K₅NaO₂Po (P4/mmm) / DFT (r2SCAN) / lowest optical phonon at the zone centre (negative if imaginary) 69.06 cm⁻¹
InAl₂B₂N₅ (Imm2) / DFT-PBEsol / lowest optical phonon at the zone centre (negative if imaginary) 134.4 cm⁻¹ / mean electronic relative permittivity 5.700 / long-wavelength refractive index (mean over directions) 2.387
orthorhombic CrB, sheared by +1.5% between the [001] and [010] axes / DFT (r2SCAN) / lowest optical phonon at the zone centre (negative if imaginary) 287.4 cm⁻¹
ordered Rb₀.₅Cs₀.₅NaSe₀.₅S₀.₅ (Imm2) / DFT-PBEsol / lowest optical phonon at the zone centre (negative if imaginary) 44.64 cm⁻¹ / mean electronic relative permittivity 3.982 / long-wavelength refractive index (mean over directions) 1.996
In₄N₂PAs (I-4), (001) biaxial strain, ε = -1.5% / DFT (r2SCAN) / lowest optical phonon at the zone centre (negative if imaginary) 71.74 cm⁻¹
SnPb₃C₂Ge₂ (Pmm2), +1.6% biaxial (001) strain at constant perpendicular cell length / DFT-PBEsol / lowest optical phonon at the zone centre (negative if imaginary) 28.25 cm⁻¹
ordered Sr₀.₂Ca₀.₈O (C2/m), +1.6% biaxial (001) strain at constant perpendicular cell length / DFT (r2SCAN) / lowest optical phonon at the zone centre (negative if imaginary) 127.1 cm⁻¹ / mean electronic relative permittivity 3.515 / long-wavelength refractive index (mean over directions) 1.875
BaCaSbF (P4/nmm), using the BaCaAsF cell parameters / DFT-PBEsol / lowest optical phonon at the zone centre (negative if imaginary) 67.51 cm⁻¹
Ca₂PdH₄ (I4/mmm) / PET-MAD-S 1.6 (machine-learned potential) / lowest optical phonon at the zone centre (negative if imaginary) 119.2 cm⁻¹
MoV3C4 (Pmm2) / DFT (r2SCAN) / lowest optical phonon at the zone centre (negative if imaginary) 122.9 cm⁻¹
MgCuZn (Pm) / PET-MAD-S 1.6 (machine-learned potential) (remark: doubtful) / lowest optical phonon at the zone centre (negative if imaginary) 39.62 cm⁻¹
B3 BeSe, (111) biaxial strain, ε = -2.4% / GFN1-xTB (tight binding) / lowest optical phonon at the zone centre (negative if imaginary) 569.9 cm⁻¹
La₂CoSi (R3m) / PET-OMat-S (machine-learned potential) / lowest optical phonon at the zone centre (negative if imaginary) 61.24 cm⁻¹
Hf2WN (Immm) / N12 / lowest optical phonon at the zone centre (negative if imaginary) 131.0 cm⁻¹
TaNiSi (F-43m), +2% biaxial strain in the (001) plane / HISS / lowest optical phonon at the zone centre (negative if imaginary) 232.7 cm⁻¹
Co₃Cu (I4/mmm) / DFT (r2SCAN) / lowest optical phonon at the zone centre (negative if imaginary) 175.9 cm⁻¹